Computed values

HISS predicts that the (010) surface plane of Cs2F4O2W (C2/m) (6.1 Å film) (remark: doubtful: it includes the strain energy of another functional's geometry) has a surface energy γ of 0.17 J m-2. LAK gives CsKLaBiSe4 (P2/m) (remark: doubtful) an average electron effective mass of 0.41 m₀. rev-vdW-DF2 gives the (110) surface plane of CdISbSe2 (C2/m) (7.9 Å film) an ionisation energy of 6.09 eV. r2SCAN gives a slab cut parallel to the (001) plane of Fe2Ni6Pd (about 7 Å thick (on the ordered crystal's own axes), with Pt for the outermost Ni) a calculated electronic band gap of 0.00 eV. WC predicts that Pb substituting for Ca in SrCaAuN (P21/m) (1 in 8) (remark: doubtful: it includes the strain energy of another functional's geometry) has a substitution energy E_sub of 1.90 eV. r2SCAN+rVV10 predicts that a neutral Co-on-Si antisite in Sr2RhCoSi2 (P-4m2) (24-atom cell) has an average DOS within approximately ±0.4 eV of the Fermi level of 0.583 states/eV per atom, a spin polarization near EF of -11.82 % and a highest spin magnetic moment among all atomic sites of 2.076 μB. r2SCAN+D3(BJ)+SOC predicts that a C_i⁰ center in CGe2Si (Pm) (24-atom cell, from the pure elements) (remark: doubtful: it includes the strain energy of another functional's geometry) has a ΔEf of 2.52 eV. r2SCAN gives Ga7Pt2Sc (Fmmm) an average DOS within approximately ±0.4 eV of the Fermi level of 0.255 states/eV per atom.